Calculated properties

3-atom Cu cluster adsorbed on Cl-passivated Si(100)-2×1, one Cl bonded to every dimer atom
functional: r²SCAN+rVV10
remark: this method missed its lab check; reactions weren't searched for, so a lower one may exist
energy difference E(surface bonds broken) − E(lowest intact form): -0.93 eV

Rh_3 cluster on α-cristobalite SiO₂(101) with 4.9 single silanols per nm²
functional: r²SCAN+rVV10
remark: this method missed its lab check; reactions weren't searched for, so a lower one may exist
energy difference E(surface bonds broken) − E(lowest intact form): -0.62 eV

6-atom Ir cluster on TiN(111), with a full layer of O in the places of the next N, and H on one O in three
functional: r²SCAN+rVV10
remark: an idealized termination; this method missed its lab check; reactions weren't searched for, so a lower one may exist
energy difference E(surface bonds broken) − E(lowest intact form): -1.45 eV